{"compound": "LuScW2N6", "space_group": "No. 7", "system": "gap: HSE06, wavelength: 800, thickness: 500", "method": "r2SCAN+rVV10 with independent particles and HSE06's gap, at 800 nm", "refractive index at 800 nm (for photon energies below the direct gap)": 3.63, "optical birefringence at λ = 800 nm (provided ħω is below the direct bandgap)": 0.200}